Calculated properties

Si [Fd-3m], interstitial zirconium atom at a 30° Shockley partial dislocation, Burgers vector 1/6⟨112⟩, line along ⟨110⟩, glide plane (111), core structure: glide set, with its core atoms paired along the line, one defect per 15.4 Å of line; r²SCAN; shortest interatomic distance to Zr at the core in charge state +1: 2.58 angstrom; q_Löwdin(Zr) at the dislocation core, defect charge q = +1: 0.40 e; Hirshfeld magnetic moment of Zr at the dislocation core in charge state +1: 0.37 Bohr magnetons; distance of the lowest-energy site from the dislocation core centre, charge state +1: 0.9 angstrom; excess Voronoi volume of its most stable site in the clean dislocation core, for charge state +1: 4.4 %
(100) surface of β-ZrF4 with one ZrF4 unit added, reaction Zr(CH3COO)3* + F* → ZrF(CH3COO)3(g) at the added Zr atom (originally bonded to 6 F), 1.54 nm² cell; ωB97M-V//r2SCAN+rVV10 (remark: not checked against measurements; crowded by its periodic images); energy to desorb the etch product: 3.82 eV
the gas-phase silylation Mo(CH2CHCH2)Cp(CO)2 + SiH2Cl2 → Mo(SiHCl2)Cp(CO)2 + CH3CHCH2; transition-state theory with Eckart tunneling on ωB97M-V//ωB97X-D3(BJ) (remark: not checked against measurements; part of the path wasn't followed, so the barrier may be higher); common logarithm of the limiting high-pressure reaction probability per collision at 100 °C: -18.6; common logarithm of the limiting high-pressure reaction probability per collision at 200 °C: -15.8; common logarithm of the limiting high-pressure reaction probability per collision at 300 °C: -14.0; common logarithm of the limiting high-pressure reaction probability per collision at 400 °C: -12.7
ZrHfO4 [Pc], Fe atom occupying a Hf lattice site, net spin 5 μB at charge +1 and 6 μB at charge 0; HISS (remark: the same atoms are lower as another defect; the spin is unsure; the host also self-traps holes; such values missed their lab check); optical ionization energy (vertical) for hole detrapping from charge +1: 2.27 eV
the aqueous cleavage of the Nb-N bond of NbO(OH)2-NHNbO(OH)2 (a cluster model of the oxidised surface of a nitride of Nb) by F⁻, 3 further explicit waters, etchant at 1 mol/L, a path on which the metal first binds the new group; PBE0-D3(BJ)/SMD//B3LYP-D4 (remark: this method missed its lab check; the change with temperature is unreliable; the metal has fewer neighbors than in many solids, so may react far more easily than its film; the metal may hold too few waters; ωB97M-V's barriers on metals are below measured ones; forms with a further bridge, which can be much lower, were left out); base-10 logarithm of the per-bond Eyring rate in s⁻¹ at 80 °C and an etchant concentration of 1 mol L⁻¹: 8.7
SiC (polytype 3C, space group F-43m, dopant Tl, Si-site dopant occupancy 6.25%, concentration 3.0×10²¹ cm⁻³), periodic array of neutral dopants, at the undoped r2SCAN lattice, site symmetry -43m; r²SCAN (remark: not checked against measurements; the moment in the relaxation may come from a coarse k-mesh); spin magnetic moment per dopant atom: 0.29 Bohr magnetons
ZrSiO4 [I41/amd], Ni(i) diffusion, path: the lowest for long-range travel along one line, charge +2; HSE06 (remark: the supercell may bias an open shell's anisotropy; not checked against measurements); rate of change of the diffusion barrier with equibiaxial tensile strain in the (001) plane: -92 meV/%; strain derivative of the migration barrier for uniaxial stress along [100] (tensile strain positive): -44 meV/%
a-InGaZnO (In:Ga:Zn = 1:1:4), In atom (bonded to 5 O; 3.75 Å from the defect) at an O vacancy with one H 4.2 Å away (charge -1; as H on metal; the missing O was bonded to 4 Zn; the metals nearest to the vacant site are Zn at 1.5 Å, Zn at 1.7 Å, In at 2.1 Å, Zn at 2.7 Å and Zn at 3.3 Å); r²SCAN (remark: such values missed their lab check, which had only other elements; a learned potential made the glass; it may ionize in a larger cell; metals trap two of the electrons, and in HSE06 such forms are almost never as stable as charge +1); ¹¹⁵In quadrupolar coupling constant C_Q: 200 MHz; quadrupole asymmetry parameter η: 0.27
WN [Pm-3m], Zr migration by the interstitial mechanism; PBEsol on r2SCAN geometries (remark: not checked against measurements; a lower path may be missing); migration barrier in all three dimensions: 6.56 eV; solution energy at the highest saddle point, relative to bulk Zr: 4.95 eV
H2O* → OH* + H* on Ru(0001) already carrying 11.8 × 10¹⁴ F adatoms/cm², 1.02 nm² cell; harmonic transition-state theory on RPBE//rev-vdW-DF2 (remark: the barrier may be too high, as the path starts above the reactants' lowest state); log10 of the forward rate constant in s⁻¹ at 200 °C: -10.1; log10 of the forward rate constant in s⁻¹ at 300 °C: -6.0; log10 of the forward rate constant in s⁻¹ at 400 °C: -3.1; lg(k_rev/s⁻¹) at 300 °C, site-normalised, unit coverages: 8.5; log10 γ (reaction probability per gas-phase collision with the surface, no blocking by the layer, 300 °C): -16.1
near-interface Si vacancy in SiO2/Si(111), 0.7 Å into the Si from interface 2, at a site bonded to 1 O + 3 Si; HSE06 (remark: one site in one model; a nearby site is lower; a lower state of another sort isn't counted; the defect moves or rebonds away from this site; not converged with the cell's size; this method missed its lab check); U_eff (q = +1): 0.68 eV
hydroxylated α-cristobalite SiO2(101) (single silanols, 4.9 OH/nm²), C atom (in C3H9O3Si; bonded to 3 H and Si; one of 2 alike) of the adsorbed product of the step O-SiMe3* + O3 → O-SiMe2(OOOMe)* (earlier: SiMe3(NMe2) binds at O-H and loses NMe2 as HNMe2), coverage 0.61 per nm²; r2SCAN ΔSCF on r2SCAN+rVV10 geometries (remark: not checked against measurements; the product may have lower forms); E_B(C 1s) − E_B(C 1s of C bonded to 3 H and one Si in SiMe3(NMe2) gas): 0.19 eV
Nb [Im-3m], F–vacancy complex; RPBE on rescaled r2SCAN geometries (remark: not checked against measurements); common logarithm of the vacancy content per matrix atom that puts half of the F in F–vacancy complexes at 100 °C: -23.9; common logarithm of the vacancy content per matrix atom that puts half of the F in F–vacancy complexes at 400 °C: -13.4; common logarithm of the vacancy content per matrix atom that puts half of the F in F–vacancy complexes at 800 °C: -8.6
Si3N4 (amorphous, surface NH2: 4.3 nm⁻², surface NH: 4.3 nm⁻²), etch step (*N)SiF3 + H2O(g) → *NH + SiF3(OH)(g) (H2O breaking the last Si-N back bond; once the site has reacted with 2 HF), at the Si that starts bonded to F at 1.57, F at 1.58, F at 1.59 and N at 1.68 Å, whose 1.68 Å bond breaks, 1.16 nm² cell; r2SCAN+rVV10 (remark: not checked against measurements; its edge-sharing tetrahedra may be unusually reactive; one patch of a glass that a learned potential made; one site of one small amorphous model; the reference surface relaxed to a lower form; the surface is metastable, as it has a lower form); ΔE (separated reactants → separated products): -0.43 eV
polar orthorhombic (Pca21) Hf0.25Zr0.75O2 with La on 6.25% of the cation sites and compensating vacancies on 1.56% of the O sites, stress-free, one quasi-random Zr23Hf7La2O63 cell, single domain, axis 1 the long one and 3 along the polarization as counted from fluorite; PBEsol (remark: not checked against measurements); elastic constant C44: 79 GPa; elastic constant C55: 74 GPa; elastic constant C66: 105 GPa
AlRh [Pm-3m], vacancy-mediated Sb diffusion, starting from Sb on Rh's site and a vacancy of Rh, whose lowest pair has Sb moved to Al's site, rich limits set by the pure elements or spontaneous vacancies, ignoring other compounds; RPBE on r2SCAN geometries (remark: the same calculation in r2SCAN missed its lab check; may not be converged with the cell's size; an upper bound; diffusion in real samples may be far faster); activation energy of diffusion with equilibrium vacancies, Rh-rich: 4.33 eV; activation energy of diffusion with equilibrium vacancies, Al-rich: 2.75 eV
GaN, Rh atom occupying a Ga lattice site, charge 0, spin 1, about C3v symmetry, nucleus: N with 3 Ga at 1.92 to 1.95 Å and 1 Rh at 2.07 Å, 2.07 Å from the atom with the most spin, mean of 3 alike; HSE06; isotropic part of the nitrogen-14 hyperfine tensor: 12.8 MHz; ¹⁴N anisotropic hyperfine constant b (A∥ = a + 2b): 3.36 MHz; ¹⁴N quadrupole coupling constant e²qQ/h: 0.51 MHz; η: 0.06; local spin population from Voronoi analysis: 0.182 electrons; s contribution to the site's PAW-sphere spin magnetisation: 0.010 electrons
a-InGaZnO (In:Ga:Zn = 4:2:3), O atom (of those within 4 Å) whose 1s level changes most at an O vacancy (charge +2); LAK with a full core hole on r2SCAN geometries (remark: such values missed their lab check; a learned potential made the glass; some sites aren't minima in HSE06; some sites include a lasting rearrangement of the glass); site-averaged O K-edge XANES onset energy (24 sites, 0.25 Mb cross-section criterion, 1 eV broadening, energy scale aligned with the measured ZnO peak): 531.67 eV; photon energy at which the O K-edge absorption cross-section rises to 0.25 Mb (lowest of 24 sites, 1 eV broadening, calibrated on the experimental ZnO peak): 530.42 eV; O K-edge XANES onset energy (maximum across 24 sites, 0.25 Mb cross-section criterion, 1 eV broadening, energy scale aligned with the measured ZnO peak): 533.14 eV; 1σ scatter of the O K-edge XAS onset over 24 sites: 0.74 eV; arithmetic mean of the oxygen K-edge onsets of the 5 sites with bonds to 2 indium, 1 gallium and 1 zinc atoms (defined at 0.25 Mb, 1 eV spectral broadening, energy axis calibrated with the measured ZnO peak): 531.74 eV; O K-edge onset for O bonded to 3 In (σ = 0.25 Mb, 1 eV broadening, calibrated to expt. ZnO peak, avg. of 3 sites): 531.16 eV
amorphous In-Ga oxide (In:Ga = 1:1), O atom (bonded to 3 In and 1 Ga; 3.44 Å from the defect) at interstitial H (charge -1; as a hydroxyl; nearest metals Ga at 2.4 Å, In at 2.5 Å, In at 2.6 Å, Ga at 3.1 Å and In at 3.2 Å); r²SCAN (remark: not checked against measurements; a learned potential made the glass; metals trap two of the electrons, and in HSE06 such forms are almost never as stable as charge +1; includes a lasting rearrangement of the glass; without the cell's charged background, about 0.2 eV higher per unit of positive charge; with the core hole its sign may differ); initial-state contribution to the O 1s binding energy shift from the average over O atoms in the defect-free film: 0.51 eV; change in the atom's initial-state O 1s binding energy on introducing the defect: -0.06 eV
bare Rh(111), ordered monolayer of the alcohol C4H10O (R-OH → RO* + ½ H2, R = butyl), 4.02 molecules per nm², 1 per cell; r2SCAN+rVV10 on rev-vdW-DF2 geometries (remark: not checked against measurements); average reaction energy per adsorbate (uncoated surface and gas as reference, negative = favourable): -0.77 eV; work function of the bare surface: 5.24 eV
amorphous In-Zn mixed oxide with a molar In-to-Zn ratio of 2:1, O atom (neighbours Zn at 2.09 Å (which has 4 O), In at 2.10 Å (3 O), In at 2.17 Å (6 O), In at 2.27 Å (6 O); 3.16 Å from the defect) at an O vacancy holding one H (charge 0; as H on metal; the missing O was bonded to 3 In; nearest metals In at 1.8 Å, In at 2.3 Å, In at 2.3 Å, Zn at 3.1 Å and In at 3.5 Å); HSE06 on r2SCAN geometries (remark: not checked against measurements; a learned potential made the glass; it may ionize in a larger cell; this form is never the stable one in HSE06); isotropic ¹⁷O hyperfine constant a_iso: -29.4 MHz; smallest-magnitude ¹⁷O A-tensor principal component: -21.0 MHz; ¹⁷O hyperfine tensor eigenvalue of second-largest magnitude: -21.2 MHz; ¹⁷O hyperfine tensor eigenvalue of greatest magnitude: -46.1 MHz
amorphous In-Zn mixed oxide with a molar In-to-Zn ratio of 1:2, O atom (neighbours Zn at 1.93 Å (which has 4 O), Zn at 2.01 Å (5 O), Zn at 2.10 Å (4 O), In at 2.14 Å (5 O); 2.03 Å from the defect) at an O vacancy (charge +2; the missing O was bonded to 2 In and 2 Zn; nearest metals In at 2.4 Å, In at 2.4 Å, Zn at 2.5 Å, Zn at 2.5 Å and Zn at 2.8 Å), 1 eV broadening, energy scale calibrated to ZnO's measured peak; r2SCAN with half a core hole (remark: such values missed their lab check; a learned potential made the glass; includes a lasting rearrangement of the glass); O K-edge absorption threshold (taken at a cross-section of 0.25 Mb): 531.61 eV; center of mass of the O K-edge XAS spectrum between 528 and 548 eV: 538.37 eV; 1st peak energy in O K-XANES (of 2 peaks): 533.9 eV; photon energy of O K-edge absorption peak 2 of 2: 537.1 eV
cubic Sc2O3, S interstitial, in the lowest form on its migration path; r²SCAN (remark: a rival form or path lies close; not checked against measurements); lowest principal value of the elastic dipole tensor for q = +2, E_F = E_VBM (positive = expansive): 14.7 eV; middle of the three eigenvalues of the elastic dipole P, charge state q = +2, Fermi level pinned at the VBM, P > 0 for expansion: 17.3 eV; largest eigenvalue of the defect force-dipole tensor at charge +2, with the Fermi level at the valence band edge (positive when the defect expands the lattice): 21.8 eV
the reaction Al(CH3CH(CH2)CH3)3* → Al(CH3CH(CH2)CH3)2* + CH3CH(CH2)CH3* on Al/Ni-terminated NiAl(110) precovered with 2.4 Me-amd per nm², 1.64 nm² cell, Me-amd: N,N'-dimethylacetamidinate; optB88-vdW//rev-vdW-DF2 (remark: the same calculation in rev-vdW-DF2 missed its lab check on clean surfaces' barriers; the layer rearranges into a higher form than its reference, and a lower one may exist; it binds differently on the clean surface); ΔE_a,app (covered − clean), with gas-phase reference states: 1.00 eV
Ge, substitutional Y, at the measured lattice, charge 0, spin 1/2, about C3v symmetry, nucleus: Y with 10 Ge at 2.69 to 3.58 Å, part of the defect, 3.58 Å from the atom with the most spin; DD-PBE0 on HSE06 geometries (remark: this charge is never the stable one; probably depends on the cell's size; sensitive to the k-mesh); local spin population from Voronoi analysis: 0.014 electrons
LaF3(0001), ligand transfer F* + NbCl5 → Cl* + NbFCl4, which hands Cl to a top La atom (originally bonded to 9 F), 1.33 nm² cell; ωB97M-V//r2SCAN+rVV10 (remark: not checked against measurements); relative energy of the most stable bound configuration found, referenced to the separated reactants: -2.43 eV; E(separated products) − E(most strongly bound state found): 1.93 eV
wurtzite Zn0.67Mg0.33O with 2.08% of the anions replaced by S, stress-free, one quasi-random Zn32Mg16O47S cell, lowest unconstrained path found for polarization reversal in 48 formula units; r2SCAN+rVV10; transition-state cell volume normalised by the number of cation sites: 22.71 Å^3; transition-state c/a ratio: 1.309; calculated energy gap (at the transition state): 2.05 eV
AlSb [F-43m], Sb substituting for Al at the core of the Sb-core 30° Shockley partial, Burgers vector 1/6⟨112⟩, line along ⟨110⟩, glide plane (111), core structure: glide set, with its core atoms paired along the line, one defect per 17.5 Å of line; r²SCAN; nearest-neighbour distance of Sb in the bulk, charge state +1: 2.91 angstrom; Löwdin charge of Sb in the bulk, charge state +1: 0.20 e; local magnetic moment of Sb in the bulk host, charge state +1 (Hirshfeld partitioning): 0.05 Bohr magnetons
the gas-phase abstraction Ta(CH3)3Cl2 + CF3 → Ta(CH2)(CH3)2Cl2 + CHF3; r2SCAN-D4//ωB97X-D3(BJ) (remark: the same calculation in ωB97M-V missed its lab check on transition metals' reaction enthalpies); molar reaction enthalpy Δ_rH at T = 298 K: -33.2 kJ mol⁻¹
an N vacancy near the interface of amorphous Al2O3 on amorphous Si3N4, 3.1 Å into the amorphous Si3N4 from interface 2, at a site bonded to 3 Si; r²SCAN (remark: one site in one model; not converged with the cell's size; the same calculation in HSE06 missed its lab check); Fermi level above the amorphous Si3N4 VBM at which charge states +1 and -1 have equal formation energy: 2.12 eV
aqueous-phase [Ir(C3H4N2)(H2O)5]3+, octahedral, singlet, ligand bound by 1 ring N, protonated at ring N; ligand, in any protonation state: pyrazole; B3LYP-D4/C-PCM with no outer waters; iridium–ring nitrogen bond length: 2.015 angstrom; shortest Ir–OH2 bond length: 2.061 angstrom; max. iridium–water bond length r(Ir–O_w): 2.096 angstrom
amorphous In-Ga mixed oxide with a molar In-to-Ga ratio of 1:2, In atom (bonded to 5 O; 3.60 Å from the defect) at an O vacancy holding one H (charge +1; as H on metal; the missing O was bonded to 3 Ga; nearest metals Ga at 1.7 Å, Ga at 1.9 Å, Ga at 2.2 Å, In at 3.2 Å and Ga at 3.7 Å); HSE06 on r2SCAN geometries (remark: such values missed their lab check, which had only other elements; a learned potential made the glass; includes a lasting rearrangement of the glass); ¹¹⁵In quadrupolar coupling constant C_Q: 323 MHz